{"formula": "titanium aluminum carbide (TiAlC2)", "sg": "P4/mmm, tetragonal", "xc": "LDA", "ΔE_f [eV atom⁻¹]": -0.10}